DFT results

MgGa₂SiN₄ (No. 31) was studied in derived from HSE06, and from the study of self-trapping (r²SCAN+rVV10, with the carrier's self-interaction removed), with any spin-orbit correction, where its calculated Eg (incl. any SOC shift) − STH level depth equals 3.79 eV.
Mg3V2O8 (Cmce) was studied in derived from HSE06, and from the study of self-trapping (r²SCAN, with the carrier's self-interaction removed), with any spin-orbit correction, where its calculated Eg (incl. any SOC shift) − STH level depth equals 3.26 eV.